First-principles data

1. diamond cubic Si, Sn$_{\mathrm{Si}}$-N$_{\mathrm{i}}$ pair, charge -1, Cs symmetry, local vibrational mode: the 2nd highest of 3: PBEsol at r²SCAN's lattice harmonic wavenumber for a supercell of 64 lattice sites with single-k-point sampling 732 cm^-1
2. SiO$_{2}$(101) (α-cristobalite, 4.9 single silanols/nm²), band of the rock of CH3 bonded to N (mixed with the C-C stretch of CH bonded to two C and Hf; the 2nd highest in wavenumber of 3 such; 3 modes per cell) at the reacting site after the step O-H* + HfCp(NMe2)3 → O-Hf(C5H5)(NMe2)2* + HNMe2, 1.6 nm² cell: r²SCAN+rVV10 (remark: such values missed their lab check in r2SCAN+rVV10; the product may have lower forms) intensity-weighted ⟨ν̃_harm⟩ 1159 cm^-1, harmonic freq. (deuterated, H → D) 943 cm^-1
3. monoclinic HfO$_{2}$ [P2$_{1}$/c], N$_{\mathrm{i}}$-N$_{\mathrm{i}}$ pair, charge +4, Ci symmetry, local vibrational mode: the 3rd highest of 5, shared by the defect's N and N: HSE06 at r²SCAN's lattice (remark: its lab check passed, but had no case like this) harmonic frequency 1009 cm^-1
4. β-Si$_{3}$N$_{4}$(0001) with surface densities of 6.0 nm⁻² for NH$_{2}$ and 6.0 nm⁻² for NH, band of the N-H stretch of hydrogen-bonded NH2 bonded to Mo and Si (one mode per cell) at the reacting site after the step Mo(CO)6 → Mo(CO)5* + CO, 1.5 nm² cell: DFT-PBEsol (remark: such values missed their lab check in r2SCAN+rVV10; the product may have lower forms) harmonic vibrational frequency 3103 cm^-1
5. 4H-SiC, S$_{\mathrm{C}}$-O$_{\mathrm{i}}$ pair, 4H polytype, charge 0, Cs symmetry, local vibrational mode: the highest of 2: HSE06 at r²SCAN's lattice (remark: the structure may be metastable in r2SCAN; may lie within the host's longitudinal optical band) harmonic frequency 1003 cm^-1